* Si-N cleavage reaction in silicon nitride wet etching by aqueous HF2⁻ (model cluster Si(NHSiH3)F2-NHSiH3), 3 further explicit waters, etchant at 1 mol/L, an alternative to the lowest path found, associative path: r2SCAN-D4/SMD//B3LYP-D4 (remark: this method missed its lab check; ωB97M-V's Si-N barriers are far below those from measured etch rates) ΔG‡ at 25 °C (maximum rise in G from the reactants or any prior minimum) 26.2 kJ/mol
* the gas-phase silylation SiF4 + SiHCl3 → SiCl3SiF3 + HF: r2SCAN-D4//ωB97X-D3(BJ) (remark: not checked against measurements) heat of reaction ΔH at 298 K 167.4 kJ/mol